MACE-MPA-0+D3(BJ) (machine-learned potential) predicts that monoclinic La2YScO6 (Cm) (remark: doubtful: the cell and its end members may not have kept one structure) has an energy relative to the composition-weighted average of LaYO3 and LaScO3 in their C2/m forms of 29.03 meV atom⁻¹.